Calculated properties

Compound; Case; Method; Remark; Result
one Pt atom filling a single W vacancy 5.1 Å beneath the Si-terminated (112) facet of tetragonal-phase WSi₂; -; RPBE on rescaled rev-vdW-DF2 geometries; the same calculation in rev-vdW-DF2 missed its lab check on pure metals; substitutional energy of Pt at the W site (μ_Pt and μ_W from the pure solids) 0.97 eV
Rh in place of one Mo atom 2.1 Å below the Mo(110) surface; -; RPBE on rescaled rev-vdW-DF2 geometries; the same calculation in rev-vdW-DF2 missed its lab check on pure metals; "substitutional energy of Rh at the Mo site (μ_Rh and μ_Mo from the pure solids) 0.55 eV; segregation energy E_seg with respect to the same type of site at a depth of 4.4 Å (negative if this site is favoured) 0.02 eV"
Sb in place of one Rh atom in the top plane of the Rh(100) surface; -; rev-vdW-DF2; this method missed its lab check on pure metals; "E_subst for Sb replacing Rh, with μ(Sb) = E(SbH₃, gas) − (3/2)E(H₂, gas) and μ(Rh) = E(solid Rh) per atom -3.64 eV; segregation energy E_seg with respect to the same type of site at a depth of 3.7 Å (negative if this site is favoured) -1.93 eV"
one sulfur atom incorporated on the aluminum sublattice of NiAl at 2.1 Å below the Al/Ni-terminated (110) face; -; RPBE on rescaled rev-vdW-DF2 geometries; the same calculation in rev-vdW-DF2 missed its lab check on pure metals; "substitutional formation energy E_f (μ_S from gaseous H₂S minus H₂, μ_Al from bulk solid Al) 2.55 eV; segregation energy E_seg with respect to the same type of site at a depth of 4.2 Å (negative if this site is favoured) -0.29 eV"
one Mo atom filling a single Rh vacancy 0.2 Å beneath the Al/Rh-terminated (110) facet of RhAl; -; BEEF-vdW on rescaled rev-vdW-DF2 geometries; the same calculation in rev-vdW-DF2 missed its lab check on pure metals; "substitutional energy of Mo at the Rh site (μ_Mo and μ_Rh from the pure solids) 2.79 eV; segregation energy E_seg with respect to the same type of site at a depth of 4.3 Å (negative if this site is favoured) 0.24 eV"
substitutional Mo at the Ta site 0.8 Å below the Si-terminated TaSi₂(10-12) surface; -; BEEF-vdW on rescaled rev-vdW-DF2 geometries; the same calculation in rev-vdW-DF2 missed its lab check on pure metals; "substitutional energy of Mo at the Ta site (μ_Mo and μ_Ta from the pure solids) -0.11 eV; segregation energy E_seg with respect to the same type of site at a depth of 4.2 Å (negative if this site is favoured) -0.25 eV"
P in place of one Co atom in the top plane of the Co/Si-terminated CoSi2(110) surface; -; RPBE on rescaled rev-vdW-DF2 geometries; the same calculation in rev-vdW-DF2 missed its lab check on pure metals; "reaction energy for substituting P for Co, consuming PH₃(g) and releasing 3/2 H₂(g) and ferromagnetic Co(s) 0.40 eV; segregation energy E_seg with respect to the same type of site at a depth of 3.8 Å (negative if this site is favoured) -1.33 eV"
one W atom filling a single Co vacancy 0.2 Å beneath the Al/Co-terminated (110) facet of CoAl; -; r²SCAN+rVV10 on rescaled rev-vdW-DF2 geometries; "the same calculation in rev-vdW-DF2 missed its lab check on pure metals; the slab may have a lower magnetic state"; "substitution energy of W for Co relative to solid W and ferromagnetic bulk Co 2.12 eV; segregation energy E_seg with respect to the same type of site at a depth of 4.1 Å (negative if this site is favoured) -1.15 eV"
substitutional Al on one Si site 0.5 Å below the Si-terminated (112) surface of tetragonal MoSi₂; -; rev-vdW-DF2; this method missed its lab check on pure metals; "substitutional energy of Al at the Si site (μ_Al and μ_Si from the pure solids) -0.04 eV; segregation energy E_seg with respect to the same type of site at a depth of 4.4 Å (negative if this site is favoured) -0.21 eV"
Ag in place of one Cu atom 1.2 Å below the Cu(110) surface; -; r²SCAN+rVV10 on rescaled rev-vdW-DF2 geometries; the same calculation in rev-vdW-DF2 missed its lab check on pure metals; "substitutional energy of Ag at the Cu site (μ_Ag and μ_Cu from the pure solids) 0.31 eV; segregation energy E_seg with respect to the same type of site at a depth of 3.7 Å (negative if this site is favoured) -0.20 eV"
Si/Ti-terminated (0001) face of Ti₅Si₃ with one aluminum atom substituted at a top-layer silicon site; -; rev-vdW-DF2; this method missed its lab check on pure metals; "substitutional energy of Al at the Si site (μ_Al and μ_Si from the pure solids) 1.27 eV; segregation energy E_seg with respect to the same type of site at a depth of 5.1 Å (negative if this site is favoured) -0.09 eV"
H in place of one W atom 2.2 Å below the W(110) surface; H sits at the side of the vacancy, whose formation is included; rev-vdW-DF2; this method missed its lab check on pure metals; "substitution energy (H taken from gaseous ½ H2, W returned to solid W) 2.89 eV; segregation energy E_seg with respect to the same type of site at a depth of 4.4 Å (negative if this site is favoured) -0.12 eV"
B substituted at the Ta position in non-crystalline TaN; mean over sites; r2SCAN; "not checked against measurements; a learned potential made the glass"; formation energy of the substitutional atom, bulk B and Ta references 1.68 eV
N in place of one Ti atom 4.2 Å below the Si-terminated C49-TiSi2(021) surface; axes a < c < b, N relaxes off the site; RPBE on rescaled rev-vdW-DF2 geometries; "the same calculation in rev-vdW-DF2 missed its lab check on pure metals; the real surface would probably be partly covered by its own adatoms"; "E_subst for N replacing Ti, with μ(N) = E(NH₃, gas) − (3/2)E(H₂, gas) and μ(Ti) = E(solid Ti) per atom 3.77 eV; segregation energy E_seg with respect to the same type of site at a depth of 4.5 Å (negative if this site is favoured) -0.31 eV"
Mg in place of one Ni atom 1.7 Å below the Ni/Si-terminated NiSi(111) surface; axes b < a < c, Mg relaxes off the site; BEEF-vdW on rescaled rev-vdW-DF2 geometries; "the same calculation in rev-vdW-DF2 missed its lab check on pure metals; a host atom moved far off its site; metastable, as a structure with a displaced host atom lies lower"; "substitution energy of Mg for Ni relative to solid Mg and ferromagnetic bulk Ni 1.69 eV; segregation energy E_seg with respect to the same type of site at a depth of 4.0 Å (negative if this site is favoured) -0.72 eV"
substitutional Ag at a top-layer Si site of the Si-terminated PtSi(011) surface; axes b < a < c; r²SCAN+rVV10 on rescaled rev-vdW-DF2 geometries; "the same calculation in rev-vdW-DF2 missed its lab check on pure metals; run without spin, though it may be magnetic"; "substitutional energy of Ag at the Si site (μ_Ag and μ_Si from the pure solids) 0.60 eV; segregation energy E_seg with respect to the same type of site at a depth of 5.1 Å (negative if this site is favoured) -0.60 eV"
MnP-type RhSi(011) slab with one Cl-for-Si substitution 2.6 Å from its Si-terminated surface; axes b < a < c; BEEF-vdW on rescaled rev-vdW-DF2 geometries; the same calculation in rev-vdW-DF2 missed its lab check on pure metals; "substitution energy ΔE_sub (Cl source: HCl gas minus 0.5 H₂, Si sink: solid Si) 4.13 eV; segregation energy E_seg with respect to the same type of site at a depth of 4.2 Å (negative if this site is favoured) 0.56 eV"
Al_Si in δ-Ni₂Si(100) (Ni termination, depth 3.1 Å); axes b < a < c; rev-vdW-DF2; "this method missed its lab check on pure metals; the clean slab may be magnetic"; substitutional energy of Al at the Si site (μ_Al and μ_Si from the pure solids) 0.21 eV
Al in place of one Ir atom in the top plane of the Ir(111) surface; -; rev-vdW-DF2; this method missed its lab check on pure metals; "substitutional energy of Al at the Ir site (μ_Al and μ_Ir from the pure solids) -1.82 eV; segregation energy E_seg with respect to the same type of site at a depth of 4.4 Å (negative if this site is favoured) -0.54 eV"
Ta_Al defect in the first atomic plane of the Al-terminated (001) facet of θ-CuAl₂; -; RPBE on rescaled rev-vdW-DF2 geometries; the same calculation in rev-vdW-DF2 missed its lab check on pure metals; "substitutional energy of Ta at the Al site (μ_Ta and μ_Al from the pure solids) 1.13 eV; segregation energy E_seg with respect to the same type of site at a depth of 4.7 Å (negative if this site is favoured) 0.68 eV"
substitutional Cl at a site 2.3 Å below the Ru(10-11) surface; -; RPBE on rescaled rev-vdW-DF2 geometries; the same calculation in rev-vdW-DF2 missed its lab check on pure metals; "substitution energy ΔE_sub (Cl source: HCl gas minus 0.5 H₂, Ru sink: solid Ru) 5.07 eV; segregation energy E_seg with respect to the same type of site at a depth of 4.4 Å (negative if this site is favoured) 0.20 eV"
one Ga atom filling a single Si vacancy 4.4 Å beneath the Co/Si-terminated (100) facet of CoSi; -; RPBE on rescaled rev-vdW-DF2 geometries; "the same calculation in rev-vdW-DF2 missed its lab check on pure metals; the clean slab may be magnetic"; E_subst for Ga replacing Si, with μ(Ga) = E(GaH₃, gas) − (3/2)E(H₂, gas) and μ(Si) = E(solid Si) per atom -0.36 eV
single Br_Si defect 2.7 Å beneath the Si-terminated IrSi(011) surface; axes b < a < c; RPBE on rescaled rev-vdW-DF2 geometries; "the same calculation in rev-vdW-DF2 missed its lab check on pure metals; a whole plane shifted sideways, so it may depend on the slab's size"; substitution energy ΔE_sub (Br source: HBr gas minus 0.5 H₂, Si sink: solid Si) 5.05 eV
Sb in place of one Ni atom 0.7 Å below the Si-terminated NiSi2(111) surface; Sb relaxes off the site; RPBE on rescaled rev-vdW-DF2 geometries; the same calculation in rev-vdW-DF2 missed its lab check on pure metals; reaction energy for substituting Sb for Ni, consuming SbH₃(g) and releasing 3/2 H₂(g) and ferromagnetic Ni(s) 0.20 eV
S_Ta in Ta(110) (site depth 2.2 Å); -; rev-vdW-DF2; this method missed its lab check on pure metals; "substitutional formation energy E_f (μ_S from gaseous H₂S minus H₂, μ_Ta from bulk solid Ta) -0.05 eV; segregation energy E_seg with respect to the same type of site at a depth of 4.6 Å (negative if this site is favoured) -0.05 eV"
one platinum atom incorporated on the aluminum sublattice of IrAl at 4.4 Å below the Al/Ir-terminated (110) face; -; RPBE on rescaled rev-vdW-DF2 geometries; the same calculation in rev-vdW-DF2 missed its lab check on pure metals; substitutional energy of Pt at the Al site (μ_Pt and μ_Al from the pure solids) 3.34 eV
Hf in place of one Ru atom 4.3 Å below the Al-terminated RuAl(100) surface; -; rev-vdW-DF2; this method missed its lab check on pure metals; substitutional energy of Hf at the Ru site (μ_Hf and μ_Ru from the pure solids) 0.10 eV
H in place of one Al atom in the top plane of the Al/Sc-terminated Al3Sc(111) surface; H sits at the side of the vacancy, whose formation is included; RPBE on rescaled rev-vdW-DF2 geometries; "the same calculation in rev-vdW-DF2 missed its lab check on pure metals; metastable, as the impurity lies lower away from the site"; "substitution energy (H taken from gaseous ½ H2, Al returned to solid Al) 0.79 eV; segregation energy E_seg with respect to the same type of site at a depth of 4.9 Å (negative if this site is favoured) -0.85 eV"
single Ti_Al defect 4.0 Å beneath the Al-terminated Al₃Ti(110) surface; -; RPBE on rescaled rev-vdW-DF2 geometries; the same calculation in rev-vdW-DF2 missed its lab check on pure metals; substitutional energy of Ti at the Al site (μ_Ti and μ_Al from the pure solids) 0.30 eV
Ir substituted at the Ta position in non-crystalline Ru₃₇Ta₃₇N₂₆; mean over sites; RPBE on r²SCAN geometries; "not checked against measurements; a learned potential made the glass; only 2 sites gave a value"; formation energy of the substitutional atom, bulk Ir and Ta references 1.80 eV
In substituted at the Ru position in non-crystalline Ru₅₀Ta₅₀; mean over sites; RPBE on r²SCAN geometries; "not checked against measurements; a learned potential made the glass; only 2 sites gave a value"; formation energy of the substitutional atom, bulk In and Ru references 1.15 eV
Au on Ta's site in amorphous Ru37Ta37N26; mean over sites; r2SCAN; "not checked against measurements; a learned potential made the glass; only 2 sites gave a value"; formation energy of the substitutional atom, bulk Au and Ta references 2.78 eV